{"formula": "cubic rubidium cadmium trifluoride", "case": "neutral fluorine vacancy, cell size N_atoms = 40", "xc": "HSE", "remark": "doubtful", "total spin magnetic moment of the cell [Bohr magnetons]": 1}
{"formula": "trigonal ordered CdS0.5Se0.5", "sg": "P3m1", "case": "(11-20) surface plane, d_slab = 4.3 Å", "xc": "PBEsol+D3(BJ)", "conduction band minimum below the vacuum level [eV]": 3.83}
{"formula": "tetragonal BaSrTiO4", "sg": "I4mm", "case": "neutral barium vacancy, relative to the pure elements, supercell of 35 atoms", "xc": "MACE-MPA-0 (machine-learned potential)", "formation enthalpy [eV]": 6.61}
{"formula": "AgCuAl2", "sg": "P4mm", "case": "Li substituting for Ag, 12.5% Li", "xc": "rev-vdW-DF2", "cell length a [Å]": 2.791, "cell parameter along the c axis [Å]": 7.784, "mean dopant–neighbour distance over the 12 closest atoms [Å]": 2.797, "relative change in volume per atom [%]": -0.535}